crystal & space group & theory & computed band gap [eV] \\
\hline
HfO6Sr2Zr & #225 & PBE & 3.62 \\